We ran r2SCAN+rVV10 on Hf(NMe2)4 adsorbed on AlN(0001), with three F for every four top Al atoms (adsorbed as the whole molecule, 1.00 per square nanometre) (remark: partly dissociated, with a bond stretched by over 18%; the slab has an unscreened polarization field; a bond of the surface opens) and found that its shortest bond from adsorbate Hf to surface F is 2.15 Å, its shortest bond from adsorbate N to surface Al is 2.00 Å, its largest Δr(Hf–N) upon adsorption is 0.376 Å, its largest Δr(C–N) upon adsorption is 0.055 Å and its largest Δr(C–H) upon adsorption is -0.013 Å.